Calculated properties

With ωB97M-V//r2SCAN+rVV10, we obtain for the reaction Hf(acnac)3* + F* → Hf vacancy + HfF(acnac)3(g) (acnac = 4-iminopent-2-en-2-olate) at a top Hf atom (originally bonded to 6 F; already out on the surface, 6.3 Å from its lattice site) on fluorinated monoclinic HfO2(-111), with 18.3 F per nm² (in a rebuilt form of the surface, 1.31 nm² cell) (remark: not checked against measurements; crowded by its periodic images; includes a rearrangement of the surface; the surface has many rebuilt forms, and lower ones may exist; the surface is metastable, as it has a lower form) an E_des of the etch product of 4.20 eV.